Computed values

| Crystal | Symmetry | System | Theory | Remark | Result |
|---|---|---|---|---|---|
| α-cristobalite SiO₂(101) at a hydroxyl coverage of 4.9 nm⁻² (one OH per silanol Si) | - | reaction O-SiI3* + H → O-SiI2* + HI (ligand's removal by a hydrogen atom; following O-H* + SiI4 → O-SiI3* + HI; the grafted Si is bonded to one O of the surface), 1.63 nm² cell | r2SCAN+rVV10 | - | zero-point correction to the reaction energy (from the separated reactants to the separated products) 0.11 eV |
| α-gallium nitride | - | Ga-site W, charge +3, atom: N with 1 W at 1.88 Å and 3 Ga at 2.08 Å, 1.9 Å from the defect | DFT (r2SCAN) | - | Bader charge of N (ground state) -1.48 e; change in the Bader charge of N (from the perfect crystal) 0.13 e |
| 3-atom Ir nanocluster on the (0001) face of 4H-SiC, with one hydrogen atom bound to each outermost silicon atom | - | lowest form found, including any reaction with the surface | r2SCAN+rVV10 | it reacts with the surface, and a lower structure may well be missing | shortest Ir-Ir distance within the cluster 2.83 Å; shortest distance to a surface H atom 1.58 Å; net Bader charge on the cluster -2.21 e; net Hirshfeld spin moment on the cluster 0.5 μB; adhesion energy against the free cluster frozen in this shape (positive if bound) 11.44 eV |
| the reaction Ti(C2H5)Cl3* + H* → TiCl3* + C2H6* on Al-terminated γ-TiAl(110) | - | - | rev-vdW-DF2 | a much lower path may exist | Ti-C distance in the transition state (breaking bond) 2.31 Å; C-H distance in the transition state (forming bond) 1.64 Å; magnitude of the transition state's imaginary frequency (rigid slab) 607 cm-1; net Bader charge on the adsorbate in the transition state -1.67 e; zero-point correction to the forward barrier -0.04 eV |
| hexafluorobutadiene adsorbed on Si(100)-(2×1), with one Cl on each dimer atom | - | coverage 0.85 per nm², intact | r2SCAN+rVV10 | not checked against measurements | adsorption energy (negative if bound) -0.34 eV |
| ordered In₀.₇₅Al₀.₂₅As | P4̄3m, #215 | Al-site Sb, an ordered alloy, with the pure elements as reservoirs | r2SCAN+rVV10 with HSE06 band edges | not checked against measurements | formation energy with Fermi level in mid gap 2.17 eV; most stable charge with Fermi level in mid gap 2 e |
| O-vacancy defect in a-In-Ga-Zn-O of metal composition In:Ga:Zn = 2:1:2 (atomic) | - | 161-atom sample no. 4, Fermi level at the conduction band minimum, against ½O2 | DFT (r2SCAN) | a learned potential made the glass; not checked against measurements | formation energy at the most stable site (charge 0) 2.50 eV |
| diffusion of the Al self-interstitial along the Σ5 (310)[001] symmetric tilt grain boundary in L12 Al3Sc | - | - | RPBE | not checked against measurements | segregation energy from the same defect in bulk Al3Sc (negative if bound) -2.12 eV |
| interstitial C atom close to the interface between SiO₂ and 4H-SiC(11̄00) | - | 1.1 Å into the amorphous SiO2 from interface 1, bonded to 1 C + 1 O at charge +2, bonded to 1 O + 2 Si at charge -2, Fermi level at the VBM of 4H-SiC, against graphite | hybrid DFT (HSE06) | one site in one model; not checked against measurements | formation energy (charge +1) 2.50 eV; formation energy (charge 0) 3.94 eV |
| amorphous In-Zn mixed oxide with a molar In-to-Zn ratio of 2:1 | - | In atom (neighbours O at 2.10, 2.12, 2.12 and 2.18 Å; H at 1.75 Å; nearest metal In at 3.22 Å; 1.75 Å from the defect) at interstitial H (charge -1; as H on metal; nearest metals In at 1.8 Å, In at 1.9 Å, Zn at 2.9 Å, In at 3.0 Å and Zn at 3.4 Å) | HSE06 ΔSCF on r2SCAN geometries | not checked against measurements; a learned potential made the glass; usually not the lowest form at this charge; without the cell's charged background, about 0.2 eV higher per unit of positive charge | core-level In 3d binding-energy shift (relative to its element's mean in the defect-free film) -0.18 eV |
| the (116)[1-10] symmetric tilt grain boundary in C11b MoSi2 | - | - | PBEsol + Landauer transport | the same calculation in r2SCAN missed its lab check on pure metals' clean boundaries; sensitive to the cell, as the crystal has few channels | specific resistance 4.14 fΩ m²; mean electron reflection probability 39.0 %; Landauer conductance per area 0.09407 ×10¹⁵ S/m² |
| zircon-type hafnium silicate | - | interstitial H, charge +1, C1 symmetry | DFT (r2SCAN) | - | bond length H-O (at the defect) 0.996 Å; distance H···O (to the nearest acceptor that the defect's H faces) 1.885 Å; net spin moment 0 μB |